DFT results

At the CCSD(T)//ωB97X-D3(BJ) level, the dissociative (e,2e) reaction of gas-phase IrOF2 leading to neutral IrF2 and the O⁺ ion (remark: not checked against measurements; a large triples correction; includes a large, rough spin-orbit shift) shows a thermodynamic energy threshold E_thr at 0 K of 17.73 eV.
According to CCSD(T)//ωB97X-D3(BJ), the gas-phase EI fragmentation SeOF4 + e⁻ → [SeOF3]⁺ + F + 2e⁻ (remark: not checked against measurements) has a thermodynamic energy threshold E_thr at 0 K of 13.30 eV.
According to B2GP-PLYP-D3(BJ)//ωB97X-D3(BJ), the gas-phase dissociative ionization e⁻ + SiMe2I2 → SiMe2I⁺ + I + 2 e⁻ (remark: not checked against measurements) has a thermodynamic energy threshold E_thr at 0 K of 9.86 eV.
At the ωB97M-V//ωB97X-D3(BJ) level, the gas-phase ion-pair formation e⁻ + Mo(iPr)F5 → MoF5⁻ + iPr⁺ + e⁻ (remark: not checked against measurements; far from the other functionals) shows a thermodynamic energy threshold E_thr at 0 K of 4.87 eV.
At the PBE0-D3(BJ)//ωB97X-D3(BJ) level, the gas-phase dissociative electron attachment e⁻ + Ta(SiMe3)F4 → Ta(SiMe3)F3 + F⁻ (remark: not checked against measurements) shows a thermodynamic energy threshold E_thr at 0 K of 2.75 eV.
At the PBE0-D3(BJ)//ωB97X-D3(BJ) level, the reaction V(SH)2(g) + e⁻ → V(SH)⁺(g) + SH⁻(g) + e⁻ (remark: not checked against measurements) shows a thermodynamic energy threshold E_thr at 0 K of 8.22 eV.
According to B2GP-PLYP-D3(BJ)//ωB97X-D3(BJ), the polar dissociation of an isolated ClNO2 molecule to NO2⁺ and Cl⁻ by electron impact (remark: not checked against measurements) has a thermodynamic energy threshold E_thr at 0 K of 7.33 eV.
At the ωB97M-V//ωB97X-D3(BJ) level, the gas-phase reaction e + (AlBr3)2 → e + AlBr3⁺ + AlBr3⁻ (remark: not checked against measurements) shows a thermodynamic energy threshold E_thr at 0 K of 10.22 eV.
According to ωB97M-V//ωB97X-D3(BJ), the gas-phase dissociative ionization e⁻ + TiCl4(NCMe) → TiCl4 + MeCN⁺ + 2 e⁻ (NCMe: acetonitrile) (remark: not checked against measurements) has a thermodynamic energy threshold E_thr at 0 K of 12.24 eV.
At the r2SCAN-D4//ωB97X-D3(BJ) level, the gas-phase ion-pair formation e⁻ + Rh(allyl)2 → Rh(allyl)⁺ + allyl⁻ + e⁻ (remark: not checked against measurements) shows a thermodynamic energy threshold E_thr at 0 K of 9.23 eV.
According to r2SCAN-D4//ωB97X-D3(BJ), the I-loss channel forming WI2⁻ in DEA to gaseous WI3 (remark: not checked against measurements) has a thermodynamic energy threshold E_thr at 0 K of 0.82 eV.
At the ωB97M-V//ωB97X-D3(BJ) level, electron-impact dissociative attachment of TaCl2Br2 gas forming TaClBr2 and Cl⁻ (remark: not checked against measurements; a ground state's spin is unsure) shows a thermodynamic energy threshold E_thr at 0 K of 0.86 eV.
According to ωB97M-V//ωB97X-D3(BJ), the gas-phase dissociative electron attachment e⁻ + ZrCl2(OEt) → ZrCl(OEt) + Cl⁻ (remark: not checked against measurements; a ground state's spin is unsure) has a thermodynamic energy threshold E_thr at 0 K of 1.84 eV.
At the r2SCAN-D4//ωB97X-D3(BJ) level, the gas-phase dissociative electron attachment e⁻ + SnCl3(NEtMe) → SnCl2(NEtMe) + Cl⁻ (remark: not checked against measurements) shows a thermodynamic energy threshold E_thr at 0 K of -0.46 eV.
At the B2GP-PLYP-D3(BJ)//ωB97X-D3(BJ) level, the polar dissociation of an isolated SiFBrI molecule to SiBrI⁺ and F⁻ by electron impact (remark: not checked against measurements) shows a thermodynamic energy threshold E_thr at 0 K of 10.17 eV.
At the ωB97M-V//ωB97X-D3(BJ) level, the gas-phase ion-pair formation e⁻ + CuF(vtms) → Cu(vtms)⁺ (rearranged) + F⁻ + e⁻ (vtms: vinyltrimethylsilane) (remark: not checked against measurements) shows a thermodynamic energy threshold E_thr at 0 K of 7.73 eV.
At the r2SCAN-D4//ωB97X-D3(BJ) level, the gas-phase ion-pair formation e⁻ + Hnacnac → CH3NHC(CH2)CHC(CH3)NCH3⁺ (rearranged) + H⁻ + e⁻ (parent molecule: N,N'-dimethyl-2,4-pentanediimine (enamine)) (remark: not checked against measurements) shows a thermodynamic energy threshold E_thr at 0 K of 9.74 eV.
At the B2GP-PLYP-D3(BJ)//ωB97X-D3(BJ) level, the gas-phase ion-pair formation e⁻ + PHMe2 → PHMe⁺ + CH3⁻ + e⁻ (remark: not checked against measurements) shows a thermodynamic energy threshold E_thr at 0 K of 11.72 eV.
According to PBE0-D3(BJ)//ωB97X-D3(BJ), electron-impact dissociative attachment of BFCl gas forming BCl and F⁻ (remark: not checked against measurements) has a thermodynamic energy threshold E_thr at 0 K of 2.36 eV.
According to ωB97M-V//ωB97X-D3(BJ), the gas-phase ion-pair formation e⁻ + SiH2(PMe3) → SiH2⁻ + PMe3⁺ + e⁻ (remark: not checked against measurements) has a thermodynamic energy threshold E_thr at 0 K of 8.40 eV.
According to B2GP-PLYP-D3(BJ)//ωB97X-D3(BJ), dissociative electron capture by MoCl to give Mo + Cl⁻ in the gas phase (remark: not checked against measurements) has a thermodynamic energy threshold E_thr at 0 K of 0.33 eV.
At the ωB97M-V//ωB97X-D3(BJ) level, the gas-phase dissociative electron attachment e⁻ + Sn(SiMe3)Cl3 → Sn(SiMe3)Cl2⁻ + Cl (remark: not checked against measurements) shows a thermodynamic energy threshold E_thr at 0 K of 0.94 eV.
According to PBE0-D3(BJ)//ωB97X-D3(BJ), the gas-phase EI fragmentation RhH(PF3)4 + e⁻ → [Rh(PF3)4]⁺ + H + 2e⁻ (remark: not checked against measurements) has a thermodynamic energy threshold E_thr at 0 K of 9.98 eV.
At the CCSD(T)//ωB97X-D3(BJ) level, electron-impact dissociative attachment of GaCl(AsH3) gas forming Ga(AsH3) and Cl⁻ (remark: not checked against measurements) shows a thermodynamic energy threshold E_thr at 0 K of 1.17 eV.